Computed values

Calculations on the (001) facet of FeSbTe (P2_1/c, no. 14) (5.9-Å-thick slab) with PBEsol yield a work function of 4.34 eV.
Calculations on Rb2NaLiCu2As2 (Pm) with HSE06 yield a theoretical energy gap of 1.43 eV.
Calculations on Ga5CoSr (P4/mmm, no. 123) with HSEsol yield an electronic density of states near the Fermi level (within about 0.4 eV) of 0.302 states/eV per atom.
With HSE06, we obtain for Ba3SeTe2 (P-3m1, no. 164) a theoretical energy gap of 2.37 eV.